First-principles data

Within LDA, NiAu31Tl15PbSb2As2P28 [Pm] is found to have a net moment of 0.0 μB per atom. MgScSi2Te6 [R3] was studied in r2SCAN+rVV10, where its density equals 5.01 g/cm³, its energy above competing phases equals 54 meV/atom, its cohesive energy equals 3.65 eV/atom and its states at Fermi level equals 0.74 per eV per atom.